Task: estimate the DFT (r2SCAN) result for LaCu3 (Pmmn).
Answer: σ_abs/V for a small spherical nanoparticle in water at λ = 400–700 nm 21 μm²/μm³ and σ_abs/V for a small spherical nanoparticle in water at λ = 700–1350 nm 4.0 μm²/μm³

Task: estimate the DFT (r2SCAN) result for LaCo5Ge3 (Cmcm, #63).
Answer: germanium 4s occupation number per atom 1.4, occupied Ge 4s band center relative to the Fermi level -9.40 eV, germanium 4p occupation number per atom 3.1 and occupied Ge 4p band center relative to the Fermi level -3.66 eV

Q: What does DFT (r2SCAN) give for Na3Cu3P2 (R-3m, #166)?
A: The Vzz(Cu) is -8.85 ×10²¹ V/m², the asymmetry parameter η of the Cu EFG tensor is 0.16, the magnitude of the Cu quadrupole coupling constant is 47.1 MHz, the maximum copper nuclear quadrupole resonance (NQR) frequency is 23.6 MHz, the Vzz(P) is -0.60 ×10²¹ V/m² and the asymmetry parameter η of the P EFG tensor is 0.00.

Task: estimate the DFT (r2SCAN) result for Y5As4Se (Immm, #71).
Answer: Vzz(Se) -2.00 ×10²¹ V/m² and asymmetry parameter η of the Se EFG tensor 0.58